[r2SCAN] m-hafnium(IV) oxide, Ca_Hf–W_Hf (remark: the host may rearrange around Ca_Hf–W_Hf(+2); the host may rearrange around Ca_Hf(0)): binding energy (positive if they attract) (Ca_Hf(0) + W_Hf(+2) → Ca_Hf–W_Hf(+2)) = 0.20 eV